Calculated properties

We ran r²SCAN on BaInF6 [P2/c] and found that its hole eff. mass (11° from [10−1]) is 14 m0 and its hole eff. mass (9° from [101]) is 27 m0.
We ran r2SCAN+rVV10 on CsLaSeS [R3m] and found that its ab-plane hole mass is 1.0 m0 and its hole effective mass along the c axis is 4.5 m0.
We ran r2SCAN+U+rVV10 on ordered Cs0.5Na0.5FeBr4 [P-1] and found that its hole eff. mass (11° from [1−10]) is 2.1 m0, its hole eff. mass (13° from [110]) is 7.1 m0 and its hole effective mass at 5 degrees from the crystallographic c direction is 40 m0.
When RaLa2Br8 [C2/m] is calculated with r2SCAN+rVV10, the hole eff. mass (19° from [10−1]) is 1.1 m0, the hole eff. mass (8° from [101]) is 5.8 m0 and the hole mass along the b-axis is 6.8 m0.
When TbO(OH) [P21/m] is calculated with r²SCAN, the mh* along a is 1.1 m0, the hole mass along the b-axis is 1.5 m0 and the effective hole mass along the ab-plane normal is 9.8 m0.
We ran r²SCAN on Sr3ZnO4 [Cmmm] and found that its mh* along a is 0.98 m0, its hole effective mass along the c axis is 0.99 m0 and its hole mass along the b-axis is 7.9 m0.
When C19H17ClO2 [P-1] is calculated with r2SCAN+rVV10, the hole effective mass at 6° from the normal to the ab plane is 10 m0, the valence-band hole effective mass at an angle of 9° to the reciprocal axis a* is 18 m0 and the hole mass mh at 7° off the b-axis is 24 m0.
We ran r²SCAN on ordered ZnGe0.5Si0.5N2 [I-42m] and found that its ab-plane hole mass is 1.0 m0 and its hole effective mass along the c axis is 19 m0.
We ran r²SCAN on Mg3PN [P4/mbm] and found that its ab-plane hole mass is 0.46 m0 and its hole effective mass along the c axis is 1.1 m0.
When SrZrBr6 [C2/m] is calculated with r2SCAN+rVV10, the hole mass along the b-axis is 3.2 m0, the hole effective mass along the c axis is 3.3 m0 and the effective hole mass mh along the reciprocal axis a* is 6.5 m0.
When LaPN2 [C2/c] is calculated with r²SCAN, the effective hole mass along a direction 14° from the a axis is 0.99 m0, the hole mass along the b-axis is 1.7 m0 and the hole effective mass at 14° from the normal to the ab plane is 5.3 m0.
When Cs2Zn3GeP4 [C222] is calculated with r2SCAN+rVV10, the hole effective mass along the c axis is 0.43 m0, the mh* along a is 0.46 m0 and the hole mass along the b-axis is 2.7 m0.